We ran r²SCAN+rVV10 on RuO4 adsorbed on a full inhibitor layer of benzenethiol (bound by PhSH → C6H5S* + ½ H2; 1.9 per nm²) on Ru(0001) (clean surface) (1.57 nm² cell) and found that its shortest oxygen–ruthenium distance, from the molecule to the surface is 2.18 Å, its z(Ru, precursor) − z(top heavy atom, undisturbed layer) is 1.3 Å and its total Bader charge of the adsorbed molecule is -1.29 e.